Calculated properties

Task: estimate the RPBE//r²SCAN+rVV10 result for the reaction O-H* + BCl3 → O-BCl2* + HCl (first ligand exchange) on hydroxylated m-HfO2(-111) with 2.3 terminal OH, 2.3 bridging OH and 2.3 H2O per nm² (periodic cell with a 1.31 nm² cross section) (remark: not checked against measurements; other bonds change too).
Answer: reaction energy with reactants and products at infinite separation -0.63 eV

Task: estimate the optB88-vdW//rev-vdW-DF2 result for *SiCl4 → *SiCl3 + *Cl on the Si/Ti-terminated Ti5Si3(0001) facet (remark: not checked against measurements; the program warned about an electronic state).
Answer: energy of reaction with all species adsorbed separately -2.39 eV

Q: What does RPBE//rev-vdW-DF2 give for SiBr2N(CH3)2* → N(CH3)2* + SiBr2* on the Sc/Si-terminated ScSi(010) surface (lattice parameters c < a < b) (remark: not checked against measurements)?
A: The energy of reaction with all species adsorbed separately is -0.75 eV.

Task: estimate the r²SCAN+rVV10 result for the reaction O-SiH2(NEt2)* + O3 → O-SiH2(NEtCHMe-OOOH)* (oxidant's insertion; following O-H* + SiH2(NEt2)2 → O-SiH2(NEt2)* + HNEt2; the grafted Si is bonded to one O of the surface) on alpha-cristobalite SiO2 (101) surface, single silanol coverage 4.9 /nm² (1.63 nm² slab cell) (remark: not checked against measurements).
Answer: energy of reaction from isolated reactants to product, at the best site identified -2.58 eV

Q: What does RPBE//rev-vdW-DF2 give for the elementary step Ir(CH2CHCH)(CO)3* + * → Ir(CO)3* + CH2CHCH* on Ir(100) (remark: this method puts whole depositions too far uphill)?
A: The energy of reaction with all species adsorbed separately is -0.43 eV.

Q: What does optB88-vdW//rev-vdW-DF2 give for the reaction Zr(MeCp)* + H* → Zr* + MeCpH* on Si-terminated ZrSi2(021) (axes c < a < b) (MeCpH: 1-methylcyclopentadiene) (remark: this method puts whole depositions too far uphill)?
A: The energy of reaction with all species adsorbed separately is 2.03 eV.

Task: estimate the r²SCAN+rVV10//rev-vdW-DF2 result for the ligand dissociation step Al(N(CH3)2)2L* → Al(N(CH3)2)L* + N(CH3)2* (L = N,N'-dimethylacetamidinate) on Al/Ru-terminated RuAl(110) (Me-amd: N,N'-dimethylacetamidinate) (remark: this method puts whole depositions too far uphill; the slab's lower magnetic state isn't used).
Answer: energy of reaction with all species adsorbed separately -0.26 eV

Q: What does rev-vdW-DF2 give for the dissociation of adsorbed TaCl5 into adsorbed TaCl4 and Cl on the I-covered, Al-terminated Al3Ta(110) surface (4.3 I nm⁻²) (simulation cell of 1.4 nm² in the surface plane) (remark: this method puts whole depositions too far uphill; the layer rearranges into a higher form than its reference, and a lower one may exist; an adsorbed state may be short-lived)?
A: The energy of reaction with all species adsorbed separately is -0.11 eV.